Calculated properties

When the Ag_Cu-O_i pair in Cu (Fm-3m, No. 225) (supercell size: 108 sites) is calculated with RPBE on rescaled r²SCAN geometries (remark: not checked against measurements; only an order of magnitude, with no vibrational entropy), the log₁₀ K_eq for the pairing reaction X + Y ⇌ XY at 100 °C (dilute limit, concentrations normalized per host atom) is 2.4 and the log₁₀ K_eq for the pairing reaction X + Y ⇌ XY at 400 °C (dilute limit, concentrations normalized per host atom) is 1.9.